Crystal, Space group, Theory, Remark, Total energy with respect to the P2/m structure [meV per atom]
NbMo, Cmmm, AM05, doubtful: it includes the strain energy of another functional's geometry, -13.29
ordered In0.75Ga0.25N, P63mc, PET-MAD-S 1.6 (machine-learned potential), -, -288.4
BiSb, P63/mmc, PBE, doubtful: it includes the strain energy of another functional's geometry, 77.72
CaTi2S4, Imma, LDA, doubtful: it includes the strain energy of another functional's geometry, 239.0
YScO3, Pm-3m, SevenNet-0 (machine-learned potential), -, 373.7